the Cu(111)/w-Zn₀.₆₇Mg₀.₃₃O(0001)/Cu(111) capacitor in short circuit (8-cation-layer monodomain film, zigzag-chain ordering of the minority cation, abrupt interfaces, face-centered cubic copper strained to match) was studied in r2SCAN+rVV10 (remark: this method missed its lab check; a band edge is near the Fermi level in r2SCAN+rVV10, so carriers may spill into the film; includes any change in the interface's bonding), where its change in the electron barrier on polarization switching (pointing away from the electrode minus toward it) equals -0.31 eV and its effective screening length equals -0.016 Å.

Within RPBE on r2SCAN+rVV10 geometries, WZ Al₀.₆₇Sc₀.₃₃N(0001) between (0001)-oriented ruthenium plates with no voltage across them (8 cation planes thick, ordered alloy with zigzag chains of the rarer cation, hcp Ru strained to fit the film, abrupt single-domain model, with 1 N added for each outermost cation at its top interface, at the bottom electrode) (remark: the same calculation in r2SCAN+rVV10 missed its lab check; includes any change in the interface's bonding) is found to have a change in the electron barrier on polarization switching (pointing away from the electrode minus toward it) of -0.05 eV.

Within PBEsol on r2SCAN+rVV10 geometries, a shorted capacitor of polar (Pca21) Hf0.5Zr0.5O2 (111) between Ir(111) electrodes (10 cation planes thick, ordered alloy, fcc Ir strained to fit the film, abrupt single-domain model, polarization counted from cubic fluorite) (remark: the same calculation in r2SCAN+rVV10 missed its lab check; includes any change in the interface's bonding) is found to have a change in the electron barrier on polarization switching (pointing away from the electrode minus toward it) of -0.13 eV.

Within PBEsol on r2SCAN+rVV10 geometries, a wurtzite Al₀.₈₆B₀.₁₄N(0001) film sandwiched between Ti-terminated TiN(111) electrodes under short-circuit conditions (8 cation monolayers, zigzag-chain minority-cation order, rs-TiN epitaxially strained to the film, single-domain state) (remark: the same calculation in r2SCAN+rVV10 missed its lab check; an interface reacted; includes any change in the interface's bonding) is found to have a change in the electron barrier on polarization switching (pointing away from the electrode minus toward it) of -0.40 eV.

a shorted capacitor of polar (Pca21) HfO2 (001) between W(110) electrodes (8 cation planes thick, bcc W strained to fit the film, abrupt single-domain model, polarization counted from cubic fluorite, with 1/2 O added and 1/2 H added for each outermost cation at its top interface, at the bottom electrode) was studied in TASK on r2SCAN+rVV10 geometries (remark: the same calculation in r2SCAN+rVV10 missed its lab check; includes any change in the interface's bonding), where its change in the electron barrier on polarization switching (pointing away from the electrode minus toward it) equals -0.60 eV.

Within r2SCAN+rVV10, a shorted capacitor of polar (Pca21) Hf0.5Zr0.5O2 (001) between N-ended TiN(111) electrodes (8 cation planes thick, ordered alloy, rock-salt TiN strained to fit the film, abrupt single-domain model, polarization counted from cubic fluorite, with 1/2 O removed for each outermost cation at its top interface, at the bottom electrode) (remark: this method missed its lab check; an electrode reconstructed; includes any change in the interface's bonding) is found to have a change in the electron barrier on polarization switching (pointing away from the electrode minus toward it) of -1.80 eV and an effective screening length of -0.116 Å.

Within spin-polarized r2SCAN+rVV10 on geometries relaxed without spin, a wurtzite ZnO(0001) film sandwiched between V-terminated VN(111) electrodes under short-circuit conditions (B1-phase VN strained in plane to the film's lattice parameters, 8 cation layers in the film, monodomain) (remark: the same calculation in r2SCAN+rVV10 missed its lab check; an electrode reconstructed; an interface reacted; carriers spilled into the film in r2SCAN+rVV10, so barriers and fields reflect a pinned band edge, not the interface; includes any change in the interface's bonding) is found to have a change in the electron barrier on polarization switching (pointing away from the electrode minus toward it) of -1.28 eV.

Within PBEsol with a finer k-mesh on r2SCAN+rVV10 geometries, a shorted capacitor of polar (Pca21) Hf0.5Zr0.5O2 (111) between Ru(0001) electrodes (6 cation planes thick, ordered alloy, hcp Ru strained to fit the film, abrupt single-domain model, polarization counted from cubic fluorite, with Ta in place of the metal of the electrode's first plane at its top interface, at the top electrode) (remark: the same calculation in r2SCAN+rVV10 missed its lab check; an electrode reconstructed; includes any change in the interface's bonding) is found to have a change in the electron barrier on polarization switching (pointing away from the electrode minus toward it) of 0.01 eV.

Within PBEsol on r2SCAN+rVV10 geometries, a shorted capacitor of tetragonal (P4mm) PbZr0.5Ti0.5O3 (001) between Al(001) electrodes (16 cation planes thick, ending in (Zr,Ti)O2 below and PbO above, ordered alloy, fcc Al strained to fit the film, abrupt single-domain model, at the top electrode) (remark: the same calculation in r2SCAN+rVV10 missed its lab check; an electrode reconstructed; carriers spilled into the film in r2SCAN+rVV10, so barriers and fields reflect a pinned band edge, not the interface; includes any change in the interface's bonding) is found to have a change in the electron barrier on polarization switching (pointing away from the electrode minus toward it) of 0.35 eV.

a shorted capacitor of wurtzite Al0.67Sc0.33N (0001) between Mo(110) electrodes (8 cation planes thick, ordered alloy with zigzag chains of the rarer cation, bcc Mo strained to fit the film, abrupt single-domain model, with W in place of the metal of the electrode's first plane at its top interface, at the top electrode) was studied in PBEsol on r2SCAN+rVV10 geometries (remark: the same calculation in r2SCAN+rVV10 missed its lab check; includes any change in the interface's bonding), where its change in the electron barrier on polarization switching (pointing away from the electrode minus toward it) equals -0.45 eV.

Within TASK on r2SCAN+rVV10 geometries, a shorted capacitor of wurtzite Al0.67Sc0.33N (0001) between Ti-ended TiN(111) electrodes (8 cation planes thick, ordered alloy with zigzag chains of the rarer cation, rock-salt TiN strained to fit the film, abrupt single-domain model, with Al in place of all the outermost cations at its top interface, at the bottom electrode) (remark: the same calculation in r2SCAN+rVV10 missed its lab check; the electrode is strained by up to 5.6%; includes any change in the interface's bonding) is found to have a change in the electron barrier on polarization switching (pointing away from the electrode minus toward it) of -1.29 eV.

Within LDA on r2SCAN+rVV10 geometries, a short-circuited Mo(110)/Hf₀.₅Zr₀.₅O₂(001)/Mo(110) capacitor with a polar Pca2_1 film (8 cation planes thick, ordered alloy, bcc Mo strained to fit the film, abrupt single-domain model, polarization counted from cubic fluorite, with Pt in place of the metal of the electrode's first plane at its top interface, at the top electrode) (remark: the same calculation in r2SCAN+rVV10 missed its lab check; an electrode reconstructed; includes any change in the interface's bonding) is found to have a change in the electron barrier on polarization switching (pointing away from the electrode minus toward it) of -0.92 eV.

a short-circuited W(110)/Hf₀.₅Zr₀.₅O₂(001)/W(110) capacitor with a polar Pca2_1 film (8 cation planes thick, ordered alloy, bcc W strained to fit the film, abrupt single-domain model, polarization counted from cubic fluorite, with 1/2 H added for each outermost cation at its top interface, at the top electrode) was studied in PBEsol on r2SCAN+rVV10 geometries (remark: the same calculation in r2SCAN+rVV10 missed its lab check; includes any change in the interface's bonding), where its change in the electron barrier on polarization switching (pointing away from the electrode minus toward it) equals -0.11 eV.

Within r2SCAN+rVV10, a shorted capacitor of tetragonal (P4mm) BaTiO3 (001) between Ru-ended RuAl(001) electrodes (17 cation planes thick, ending in BaO, CsCl-type RuAl strained to fit the film, abrupt single-domain model) (remark: this method missed its lab check; the electrode is strained by up to 5.9%; carriers spilled into the film in r2SCAN+rVV10, so barriers and fields reflect a pinned band edge, not the interface; electrons in the film probably pin an interface's barrier; includes any change in the interface's bonding) is found to have a change in the electron barrier on polarization switching (pointing away from the electrode minus toward it) of 0.21 eV.

Within PBEsol on r2SCAN+rVV10 geometries, a short-circuited Cr(110)/Hf₀.₅Zr₀.₅O₂(001)/Cr(110) capacitor with a polar Pca2_1 film (thickness 8 cation planes, chemically ordered alloy, bcc-Cr strained in plane to the ferroelectric, atomically sharp interfaces, monodomain, polarization with respect to the cubic fluorite phase) (remark: the same calculation in r2SCAN+rVV10 missed its lab check; the electrode is strained by up to 5.4%; includes any change in the interface's bonding) is found to have a change in the electron barrier on polarization switching (pointing away from the electrode minus toward it) of -0.29 eV.

Within LDA on r2SCAN+rVV10 geometries, the short-circuited Cu/PbTiO₃/Cu heterostructure (tetragonal P4mm film, all layers (001)-oriented) (17 cation planes thick, TiO₂-terminated, fcc Cu electrodes strained to the film, abrupt single-domain model) (remark: the same calculation in r2SCAN+rVV10 missed its lab check; the electrode is strained by up to 8.7%; carriers spilled into the film in r2SCAN+rVV10, so barriers and fields reflect a pinned band edge, not the interface; includes any change in the interface's bonding) is found to have a change in the electron barrier on polarization switching (pointing away from the electrode minus toward it) of 0.87 eV.

Within LDA on r2SCAN+rVV10 geometries, a shorted capacitor of wurtzite Al0.67Sc0.33N (0001) between Pt(111) electrodes (8 cation planes thick, ordered alloy with zigzag chains of the rarer cation, fcc Pt strained to fit the film, abrupt single-domain model, with Al in place of the metal of the electrode's first plane at its top interface, at the top electrode) (remark: the same calculation in r2SCAN+rVV10 missed its lab check; an electrode reconstructed; includes any change in the interface's bonding) is found to have a change in the electron barrier on polarization switching (pointing away from the electrode minus toward it) of 0.72 eV.